Computed values

r²SCAN run on orthorhombic CuAgAu2 (Pmm2) finished: permittivity at 633 nm (ε1) = -11, permittivity at 633 nm (ε2) = 7.4
r²SCAN run on PrPdZn (P-62m) (remark: metallic, and in good metals electrons carry most of the heat) finished: bulk over shear modulus = 3.10, longitudinal sound speed = 3.86 km/s, transverse sound speed = 1.83 km/s, mean sound speed = 2.06 km/s, Debye temperature = 222 K, minimum lattice thermal conductivity = 0.55 W/(m K)
r²SCAN run on hexagonal LaZnGa4 (P6/mmm) finished: width of hyperbolic range = 0.00 eV, mean interband ε2 from 800 to 2500 nm = 71
HSE run on monoclinic VO2F (Cc) finished: computed band gap = 3.18 eV
r²SCAN run on tetragonal Ti5CuIn4 (P4/mmm) finished: mean Bader basin volume (Ti) = 13.3 Å³, mean Bader basin volume (Cu) = 18.4 Å³, mean Bader basin volume (In) = 24.0 Å³
r2SCAN+rVV10 run on triclinic TlLaSn2Cl8 (P-1) finished: nearest neighbours (Sn–Cl) = 2.53 Å, nearest neighbours (La–Cl) = 2.77 Å, nearest neighbours (Tl–Cl) = 3.12 Å
r²SCAN run on cubic CuNi2Se4 (Fd-3m) finished: absorption of a small sphere in water (400 to 700 nm) = 23 μm²/μm³, absorption of a small sphere in water (700 to 1350 nm) = 7.2 μm²/μm³
r²SCAN run on tetragonal BaSr2CaCu (P4/mmm) finished: colour CIELAB (L*) = 84, colour CIELAB (a*) = -9, colour CIELAB (b*) = 17, colour CIELAB (C*) = 19
r²SCAN run on VPd2Pt3 (P21/m) finished: states at Fermi level with spin-orbit coupling = 0.90 per eV per atom
r²SCAN run on trigonal CeCuGeH (P-3m1) finished: states at the Fermi level = 0.64 per eV per atom
r²SCAN run on cubic Lu3CdN (Pm-3m) finished: mean Bader basin volume (Lu) = 16.7 Å³, mean Bader basin volume (Cd) = 37.4 Å³, mean Bader basin volume (N) = 14.4 Å³
r²SCAN run on orthorhombic Ba3In11 (Immm) finished: mean Bader basin volume (Ba) = 29.0 Å³, mean Bader basin volume (In) = 30.4 Å³
r²SCAN run on monoclinic Rb2YAcO4 (P2/m) finished: volume = 19.2 Å³/atom
r²SCAN run on monoclinic Fe2Ni8Al (C2/m) finished: computed band gap = 0.00 eV
r²SCAN run on monoclinic IrAu2Sn4 (C2/m) finished: nearest neighbours (Ir–Sn) = 2.67 Å, nearest neighbours (Au–Sn) = 2.76 Å
r2SCAN+rVV10 run on triclinic C13H18N4O2S (P-1) finished: mean Bader charge (C) = 0.33 e, mean Bader charge (H) = 0.14 e, mean Bader charge (O) = -1.19 e, mean Bader charge (N) = -1.08 e, mean Bader charge (S) = -0.10 e
r²SCAN run on cubic Ba2YRhO6 (Fm-3m) finished: permittivity at 633 nm (ε1) = 2.3, permittivity at 633 nm (ε2) = 6.1
r2SCAN+rVV10 run on monoclinic Ag(NH3)Br (P2_1/m) finished: energy of formation = -0.42 eV/atom
r²SCAN run on tetragonal Pd4Pt5Zn4 (I4/m) finished: volume = 14.6 Å³/atom
r²SCAN run on monoclinic TiSnF6 (C2/c) finished: electron mass (at 12° from a) = 15 m_e, electron mass (at 12° from the normal to the ab plane) = 34 m_e, electron mass (along b) = 47 m_e
r2SCAN+rVV10 run on triclinic Rb2NbTe2S (P-1) finished: mean Bader charge (Rb) = 0.81 e, mean Bader charge (Nb) = 1.44 e, mean Bader charge (Te) = -1.00 e, mean Bader charge (S) = -1.06 e
r2SCAN+rVV10 run on monoclinic CaLa5Te6 (C2/m) finished: mean Bader basin volume (Ca) = 14.7 Å³, mean Bader basin volume (La) = 24.9 Å³, mean Bader basin volume (Te) = 43.6 Å³
r²SCAN run on PtAu2 (R-3m) finished: colour CIELAB (L*) = 83, colour CIELAB (a*) = 0.00, colour CIELAB (b*) = 6, colour CIELAB (C*) = 6
r2SCAN+U run on orthorhombic FeSbO4 (Cmmm) finished: elastic constant (C11) = 498 GPa, elastic constant (C12) = 27.5 GPa, elastic constant (C13) = 148 GPa, elastic constant (C22) = 314 GPa, elastic constant (C23) = 144 GPa, elastic constant (C33) = 450 GPa